DFT results

Formula & Symmetry & System & Theory & Remark & Result \\
\hline
MgCd2SnO4 & Imm2 & at 5 GPa & r²SCAN & - & mean density of states in a window of roughly ±0.2 eV centred on E$_{F}$ 0.049 states/eV per atom \\
Fe$_{3}$NiZr$_{2}$ & R-3m & - & r2SCAN+rVV10 & not the ground state & E$_{f}$ -0.19 eV per atom \\
N$_{9}$Sb & R-3 & at 0.5 GPa & GW (G₀W₀@HSE06) & - & calculated direct gap E$_{g}$,dir 5.191 eV; median photon energy of the optical transitions 8.242 eV \\
Ta4SnC2As & P-6m2 & +2.4% biaxial strain in the (0001) plane, other dimensions held & HSE & - & calculated band-gap energy 0.00 eV \\